First-principles data

individual Ni adatom on Cu(111) at +3% (tensile) in-plane biaxial strain; r²SCAN+rVV10; nearest-neighbor Cu distance at the lowest-energy site: 2.34 angstrom; perpendicular height over the clean surface's highest atom, in the most favorable site: 1.76 angstrom; Bader charge at the most stable site: 0.08 e; absolute Hirshfeld spin moment of the adatom at its most stable site: 1.09 μ_B; energy in the hcp hollow less that in the fcc hollow: 0.014 eV
single W adatom on a pseudomorphic Cu overlayer two atomic layers thick on W(110); r²SCAN+rVV10 (remark: probably depends on the cell's size; functionals disagree on its spin; the added element's arrangement is assumed); shortest interatomic distance to Cu at the top of the lowest hopping barrier: 2.39 angstrom; transition-state height above the clean surface's topmost atom, for the lowest-barrier hop: 0.13 angstrom; Bader charge at the saddle point of the lowest-barrier hop: 0.51 e; abs(m_s) of the adatom from Hirshfeld partitioning, saddle point of the lowest-barrier hop: 0.00 μ_B